First-principles data

Crystal & System & Theory & Remark & VBO vs. wurtzite phase, anion-site alignment [eV] & LUMO level relative to the wurtzite phase's LUMO, aligned at the anions [eV] \\
\hline
Ti/C co-substituted zinc-blende Al₀.₇₅Sc₀.₂₅N with cation-site Ti and anion-site C fractions of 8.33% and 8.33% respectively & zero stress, one Al₃₂Sc₁₂Ti₄C₄N₄₄ special quasirandom structure (SQS) & HSE06 on r2SCAN+rVV10 geometries & not checked against measurements & -0.28 & -0.62 \\
layered hexagonal (held flat) BeO with Mg on 25% of the cation sites & stress-free, one quasi-random Be36Mg12O48 cell & HSE06 on r2SCAN+rVV10 geometries & not checked against measurements & 0.49 & -0.56 \\
layered hexagonal (held flat) ZnS with Cd on 41.7% of the cation sites & stress-free, one quasi-random Zn28Cd20S48 cell & HSE06 on r2SCAN+rVV10 geometries & not checked against measurements & -0.08 & -0.35 \\
zinc blende AlN with Sr on 8.33% of the cation sites and Sn on 8.33% of the cation sites & stress-free, one quasi-random Al40Sr4Sn4N48 cell & HSE06 on r2SCAN+rVV10 geometries & not checked against measurements & 0.05 & -0.17 \\
cubic rocksalt (B1) GaN with zinc and tin substituting 8.33% and 8.33% of the cations, respectively & zero stress, one Ga₄₀Zn₄Sn₄N₄₈ special quasirandom structure (SQS) & HSE06 on r2SCAN+rVV10 geometries & not checked against measurements & -0.07 & -0.50 \\
cubic rocksalt (B1) AlN with lithium and silicon substituting 8.33% and 16.7% of the cations, respectively & zero stress, one Al₃₆Si₈Li₄N₄₈ special quasirandom structure (SQS) & HSE06 on r2SCAN+rVV10 geometries & not checked against measurements & -0.61 & 0.19 \\